DFT results

## single layer of In₂S₃ adopting an α-In₂Se₃-type lattice, uniform polarization reversal at fixed lattice, starting with the fourfold metal below and sixfold above, s is the path length over all atoms
r2SCAN+rVV10 results
remark: not checked against measurements
height of the middle anion above the metals' mean at s = 2.93 Å: 0.01 Å
height of the middle anion above the metals' mean at s = 3.41 Å: -0.09 Å
height of the middle anion above the metals' mean at s = 3.79 Å: -0.17 Å
height of the middle anion above the metals' mean at s = 4.27 Å: -0.27 Å
height of the middle anion above the metals' mean at s = 4.64 Å: -0.32 Å
height of the middle anion above the metals' mean at s = 5.04 Å: -0.36 Å